Simulation summary

With r2SCAN ΔSCF, we obtain for C on O's site next to Si on Al's site in α-Al2O3 in R-3c (charge -1, atom: C with 1 Si at 1.72 Å and 3 Al at 1.86 to 1.93 Å, part of the defect) (remark: such values missed their lab check) an initial-state component of the C 1s XPS chemical shift, referenced to carbon substituting for aluminum in the +1 charge state of -12.45 eV. With ωB97M-V/SMD//B3LYP-D4, we obtain for aqueous-phase rupture of the Si–O linkage by the HF2⁻ ion in gallium silicate modeled as the cluster Si(OH)3-OGa(OH)2(H2O) (associative pathway, 3 additional explicit waters, etchant concentration 1 mol/L) (remark: this method missed its lab check; includes the metal's uptake of water; the metal may hold too few waters; forms with a further bridge, which can be much lower, were left out) a ΔG_RC relative to isolated reactants (T = 25 °C) of -8.1 kJ/mol, a G(first intermediate, adduct) − G(separated reactants) at 25 °C of 26.6 kJ/mol, a G(TS2, 2 H transfers) − G(separated reactants) at 25 °C of 29.3 kJ/mol, a relative Gibbs energy of the adduct INT2 (25 °C, separated reactants as zero) of 2.6 kJ/mol, a ΔG(TS3, Si–O cleavage) vs. separated reactants at 25 °C of 12.8 kJ/mol and a relative free energy of the product complex (PC) at 25 °C, with the sum of the isolated reactants set to zero of -13.6 kJ/mol.